{"formula": "carbon (C)", "sg": "Fd-3m", "measured": "highest zone-centre phonon = 1332 cm⁻¹ (diamond, single crystal, T2g, Raman)", "xc": "DFT-PBE", "remark": "without LO-TO splitting", "ω_max(Γ) [cm^-1]": 1290}
{"formula": "alpha-silver gallium oxide", "xc": "RPBE", "E_form [eV atom⁻¹]": -1.09}